Computed values

crystal, symmetry, case, functional, remark, phonon frequency (below which 50% of the heat is carried) [THz], phonon mean free path (below which 50% of the heat is carried) [nm]
3C-SiC, F-43m, "Fe on Si's site, charge -1, 5 unpaired electrons, no free-carrier scattering, 1e20 defects/cm³, 300 K, relaxation-time approximation", PBEsol (partly with r2SCAN force constants) + T-matrix and Boltzmann transport, the same calculation in r2SCAN missed its lab check on dopants that give free carriers; the defect's scattering is probably a little low; leaves out scattering by the defect's spin or reorientation; may not be converged in the phonon mesh, 2.9, 990